Formula; Space group; Case; Theory; Remark; Depth of the highest filled level below the vacuum level [eV]
LiF; Fm-3m, #225; (211) slab, 15.5 Å thick slab, relaxed (1×1) surface cell, cleaved between planes 0.81 Å apart, both surfaces terminated by Li and F; DFT (r2SCAN); "the clean faces are a reconstruction, which may need heat to form; may be a surface state"; 6.49
SrTiO3; Pm-3m; (110) surface, cubic perovskite structure, 16.6 Å slab, relaxed in the 1×1 cell, a cut that shares one atomic plane's atoms between the two sides, with O outermost on both sides; DFT (r2SCAN); "in r2SCAN the structure is unstable, or nearly so, even before it's strained; may depend on the slab's thickness; may be a surface state"; 6.36
PbTe; Fm-3m; (111) surface, 18.9 Å slab, with a stepped cut in a cell of 4.62 × 8.00 Å; DFT (r2SCAN); "may depend on the slab's thickness; may be a surface state"; 4.30